DFT results

1. Cd6HgS4Se3 (space group #160), neutral mercury-on-sulfur antisite (site 1 of 4), simulation box of 42 atoms: DFT-LDA computed widest gap near the Fermi level 0.316 eV, computed gap between filled and empty levels 0.000 eV
2. In2Ga4Te3S3, substitutional antimony impurity at the tellurium site (next to 1 Ga and 2 In) in a sheet, with 16.7% antimony: vdW-DF-C09 computed widest gap near the Fermi level 0.810 eV, computed gap between filled and empty levels 0.000 eV
3. thortveitite (Sc2Si2O7) (space group C2/m), Pd substituting for Sc, 1 in 8: SOGGA11 computed widest gap near the Fermi level 2.357 eV, computed gap between filled and empty levels 0.662 eV
4. KTlI2 (space group #166): DFT-LDA computed widest gap near the Fermi level 2.698 eV, computed gap between filled and empty levels 2.698 eV
5. Zr2TiSnS8 (space group P2/m), Te substituting for S (site 2 of 4), 1 in 16: PBEsol0 computed widest gap near the Fermi level 0.713 eV, computed gap between filled and empty levels 0.713 eV
6. CsKZnSn (space group Amm2): DD-PBE0 computed widest gap near the Fermi level 0.802 eV, computed gap between filled and empty levels 0.802 eV
7. K3Ta2FeO9 (space group #164): HSE06 hybrid DFT computed widest gap near the Fermi level 1.345 eV, computed gap between filled and empty levels 1.345 eV, largest spin moment on one atom 2.765 μB
8. ramsdellite TiO2, substitutional cerium impurity at the titanium site, 1 out of 8: r²SCAN+D3(BJ)-ATM computed widest gap near the Fermi level 2.461 eV, computed gap between filled and empty levels 2.461 eV; vs measured: undoped TiO2 (phase not stated): band gap 3.03 eV (0 K)
9. Hg6Zn3TeS5Se3 (space group P1), close pair: PBEsol0 computed widest gap near the Fermi level 1.129 eV, computed gap between filled and empty levels 1.129 eV
10. MgHg4SeTe4 (space group #44), neutral selenium-on-mercury antisite (site 1 of 4), simulation box of 30 atoms: r²SCAN+D3(BJ)-ATM computed widest gap near the Fermi level 0.672 eV, computed gap between filled and empty levels 0.672 eV
11. Zn2GeSiAs4 (space group #121), substitutional gallium impurity at the silicon site, 1 out of 4: HSE06 hybrid DFT computed widest gap near the Fermi level 0.451 eV, computed gap between filled and empty levels 0.000 eV
12. W3S4Te2 (space group #8): optB88-vdW computed widest gap near the Fermi level 0.828 eV, computed gap between filled and empty levels 0.828 eV